Simulation summary

Ba2NiWO6 (space group Fm-3m); r2SCAN+U with the gap of HSE06, with independent particles; k (film, λ = 248 nm): 0.35; film refractive index at 248 nm: 3.16
orthorhombic bismuth chromite; r2SCAN+U; formation energy from the elements: -1.85 eV atom⁻¹
ZrIn (space group P4/mmm); r2SCAN; electron–phonon coupling constant times mean square phonon energy (r2SCAN, including any spin–orbit correction): 91 meV²; r2SCAN logarithmically averaged phonon energy ħω_log, with the spin-orbit coupling correction if any: 14.2 meV; clean-limit depairing current density: 0.00 MA/cm²
cadmium manganite (space group Fddd); r2SCAN+U; atomic volume: 12.0 Å^3/atom